Computed values

compound	space group	method	density of states within about 0.4 eV of the Fermi level [states/eV per atom]
monoclinic Ga<sub>2</sub>InAg<sub>3</sub>Se<sub>6</sub>	No. 12	HSE	0.208